First-principles data

FeNbO4 (space group Cmmm), (010) surface, 6.7 Å film | DFT-PBEsol (remark: not the ground state) | average nearest-neighbor distance ⟨d_NN⟩ 1.929 Å | z_max − z_min of the slab's atomic positions 6.122 Å | minimum nearest-neighbour distance 1.887 Å
rh-In2O3, (0001) face, film 9.8 angstroms in thickness | DFT-PBE | average nearest-neighbor distance ⟨d_NN⟩ 2.097 Å | z_max − z_min of the slab's atomic positions 7.564 Å | minimum nearest-neighbour distance 2.004 Å
monoclinic InGaTe2 (space group Pm, #6), sheet, number of layers: 1 | PBE+D3(BJ) | average nearest-neighbor distance ⟨d_NN⟩ 2.648 Å | vertical height h between the lowest and highest atoms 5.347 Å | lattice parameter along the a axis 4.174 Å | lattice parameter b 7.242 Å
Ni2GeSi (space group P21), (100) surface, 13.6 Å film | DFT (LDA) | average nearest-neighbor distance ⟨d_NN⟩ 2.313 Å | z_max − z_min of the slab's atomic positions 12.50 Å | minimum nearest-neighbour distance 2.219 Å
orthorhombic ZrMoIr2Si2 (space group Pmc2_1, #26), (010) face, film 14.5 angstroms in thickness | DFT-PBEsol | average nearest-neighbor distance ⟨d_NN⟩ 2.465 Å | z_max − z_min of the slab's atomic positions 13.16 Å | minimum nearest-neighbour distance 2.329 Å
orthorhombic Ag2CuSn (space group Pmn2_1, #31), (100) face, film 4.6 angstroms in thickness | DFT-PBEsol | average nearest-neighbor distance ⟨d_NN⟩ 2.742 Å | z_max − z_min of the slab's atomic positions 2.524 Å | minimum nearest-neighbour distance 2.724 Å
NiCuAl (space group I4mm), (110) surface, 10.3 Å film | DFT-PBEsol | average nearest-neighbor distance ⟨d_NN⟩ 2.421 Å | z_max − z_min of the slab's atomic positions 8.445 Å | minimum nearest-neighbour distance 2.348 Å
orthorhombic HfTiSi4 (space group Amm2, #38), (010) face, film 7.2 angstroms in thickness | DFT-PBE | average nearest-neighbor distance ⟨d_NN⟩ 2.498 Å | z_max − z_min of the slab's atomic positions 6.038 Å | minimum nearest-neighbour distance 2.369 Å
tetragonal WSi2, (001) face, film 11.8 angstroms in thickness | DFT-PBE | average nearest-neighbor distance ⟨d_NN⟩ 2.578 Å | z_max − z_min of the slab's atomic positions 10.36 Å | minimum nearest-neighbour distance 2.551 Å
rhombohedral InGaO3 (space group R-3, #148), (0001) face, film 4.7 angstroms in thickness | DFT-PBEsol | average nearest-neighbor distance ⟨d_NN⟩ 1.993 Å | z_max − z_min of the slab's atomic positions 3.035 Å | minimum nearest-neighbour distance 1.992 Å
monoclinic HfSnO4 (space group P2_1/c, #14), (001) face, film 8.1 angstroms in thickness | DFT-PBE | average nearest-neighbor distance ⟨d_NN⟩ 2.017 Å | z_max − z_min of the slab's atomic positions 6.925 Å | minimum nearest-neighbour distance 1.948 Å
orthorhombic CsNC (space group Amm2, #38), (010) face, film 14.4 angstroms in thickness | DFT (r2SCAN) | average nearest-neighbor distance ⟨d_NN⟩ 1.868 Å | z_max − z_min of the slab's atomic positions 11.76 Å | minimum nearest-neighbour distance 1.170 Å